Computed values

* tetragonal Cl4 Cu2 Sn1 in I422: HSE06 hybrid DFT computed min. direct gap 2.28 eV
* orthorhombic Cd1 Cl4 Tl2 in Cmce: HSE06 hybrid DFT computed min. direct gap 3.87 eV
* chalcopyrite beryllium silicon nitride: HSE06 hybrid DFT computed min. direct gap 4.87 eV
* cubic ordered Cs₀.₇₅Rb₀.₂₅H in Im3̄m: HSE06 hybrid DFT computed min. direct gap 3.09 eV
* tetragonal H24 Mg10 Os4 Si1 in I4/m: HSE06 hybrid DFT computed min. direct gap 3.25 eV
* rhombohedral potassium magnesium carbonate in R3̄m: HSE06+D3 computed min. direct gap 6.25 eV, crystal density 2.86 g/cm3, ΔE vs. competing phases -13 meV atom⁻¹ [experiment: density = 2.671 g/cm³ (single crystal)]
* tetragonal Cs1 Cu1 S2 Zn1 in I4̄m2: HSE06 hybrid DFT computed min. direct gap 2.69 eV
* rhombohedral Co1 O3 Rh1 in R3c: r2SCAN meta-GGA computed min. direct gap 0.84 eV